We ran HSEsol on a 2D sheet of antimony trisulfide (Sb2S3) (R-3m) (2L) and found that its calculated min. direct gap is 0.807 eV. As measured, bulk Sb2S3 (Pnma) has a smallest direct gap of 1.72 eV (single crystal, direct, optical absorption).